First-principles data

ordered MnIrSn0.5Si0.5 (Pmn21, No. 31), -1% equibiaxial strain in (001); PBE; calculated bandgap 0.00 eV
L10 FePd (P4/mmm), at 5 GPa; PBE; calculated bandgap 0.00 eV
Bi2AsPO8 (C2, No. 5), same cell size and shape as Au2AsPO8; PBE0@PBE; calculated bandgap 5.64 eV
MoTi2N3 (P-3m1, No. 164); LDA; calculated bandgap 0.00 eV
K3Cl2Br (P-3m1, No. 164), +2% equibiaxial strain in (0001); GW (G0W0 from PBE); calculated bandgap 7.08 eV
Ga6Se5S, sheet; SCAN; calculated bandgap 2.40 eV
Mo2STe3 (Imm2), +0.5% biaxial strain in the (010) plane; HSE06; calculated bandgap 0.89 eV
TaSi7C8 (R3m, No. 160), +2.4% strain along [0001], no Poisson relaxation; PBE; calculated bandgap 0.00 eV